{"formula": "thallium-doped silicon (Fd-3m) with a substitutional dopant concentration of 7.7×10²⁰ cm⁻³ (1.56 at.%)", "case": "neutral dopants arranged periodically, fixed undoped r2SCAN cell, without spin-orbit interaction", "xc": "LAK on r²SCAN geometries", "remark": "not checked against measurements", "root-mean-square matrix element for hole scattering by dopants, multiplied by the cell volume, at wavevector transfer 0.58 Å⁻¹ and 0.29 eV from the band edge [eV Å³]": 160}
{"formula": "ferroelectric orthorhombic hafnium dioxide", "case": "pair made of substitutional Si on the Hf site and interstitial H (Si_Hf–H_i), charge -1, C1 symmetry, local vibrational mode: the 5th highest of 6, mainly a stretch of O-Si", "xc": "r2SCAN", "remark": "its lab check passed, but had no case like this", "harmonic frequency ω [cm⁻¹]": 844, "wavenumber ν̃ in the harmonic approximation (Si-30 replacing Si-28 on the defect's Si site) [cm⁻¹]": 837, "harmonic vibrational frequency with ¹⁸O substituted for ¹⁶O at an O site 1.66 Å from the defect Si atom [cm⁻¹]": 814}
{"formula": "In-Ga-Zn oxide (amorphous, 2:3:1 metal atomic ratio)", "case": "In atom (bonded to 5 O; 2.83 Å from the defect) at an O vacancy holding two H (charge +2; as one H on metal and a hydroxyl; the missing O was bonded to 2 In, 1 Ga and 1 Zn; nearest metals Ga at 1.8 Å, In at 2.2 Å, Zn at 2.5 Å, In at 2.5 Å and In at 3.6 Å)", "xc": "r2SCAN", "remark": "such values missed their lab check, which had only other elements; a learned potential made the glass", "C_Q(¹¹⁵In) [MHz]": 288, "electric field gradient asymmetry parameter": 0.54}
{"formula": "fcc Rh Σ11 (113)[1-10] symmetric tilt GB with Ta at the boundary", "case": "taking the place of rhodium atoms, 2.78 solute atoms per square nanometre", "xc": "LAK + Landauer transport", "remark": "the same calculation in r2SCAN missed its lab check on pure metals' clean boundaries; the solute hardly binds there; the solute's site lies off the boundary plane; may not be converged", "ΔRA relative to the clean boundary [fΩ m²]": 0.112, "specific resistance [fΩ m²]": 0.298, "mean electron reflection probability [%]": 41.5, "ballistic Landauer conductance per unit area [×10¹⁵ S/m²]": 1.395}
{"formula": "interstitial H in amorphous In-Zn oxide (In:Zn = 1:5)", "case": "150-atom sample no. 4, Fermi level at the conduction band minimum, against ½H2", "xc": "r2SCAN", "remark": "a learned potential made the glass; not checked against measurements", "formation energy at the most stable site in charge state +1 [eV]": -1.30, "minimum E_form over sites (q = -1, non-hydride structures omitted at q = -1) [eV]": 0.83}
{"formula": "MgCp2 adsorbed on α-cristobalite SiO2(101) with 4.9 single silanols per nm²", "case": "molecular adsorption, coverage 0.61 nm⁻²", "xc": "r²SCAN+rVV10", "remark": "partly dissociated, with a bond stretched by over 18%", "surface preparation energy (distortion to the adsorption geometry) [eV]": 0.31, "ΔE_def of the adsorbate [eV]": 0.97, "interaction energy of the deformed adsorbate and surface [eV]": -2.12, "nonlocal dispersion contribution to the adsorption energy [eV]": -0.40}
{"formula": "C substituting for Si at the coincidence interface of Si-terminated NiSi2(111) with Ti-terminated TiN(111)", "case": "substituting for Si 0.4 Å from the interface plane, one solute atom per 0.88 nm², matched at 7:12 surface cells, rotated by 10.9°, TiN strained by -2.8% and -2.8%", "xc": "r2SCAN", "remark": "not checked against measurements; an idealized interface, with no sites tried inside the TiN", "ΔE_seg from a substitutional site in bulk NiSi2 (negative = attractive) [eV]": -1.14}
{"formula": "gas-phase reaction W(CO)3 → W(CO)2 + CO", "xc": "a collision-limit estimate on CCSD(T)//PBE0-D3(BJ)", "remark": "not checked against measurements", "upper limit of log10 k∞ (k∞ in s⁻¹) at 200 °C": -10.3, "upper limit of log10 k∞ (k∞ in s⁻¹) at 300 °C": -5.2, "upper limit of log10 k∞ (k∞ in s⁻¹) at 400 °C": -1.6}